DFT results

A neutral v_Mo center (site 3 of 4) in orthorhombic Mo5Cr3N8 in Pmm2 (supercell of 32 atoms) was studied in TM, where its density of states within about 0.4 eV of the Fermi level equals 0.505 states/eV per atom.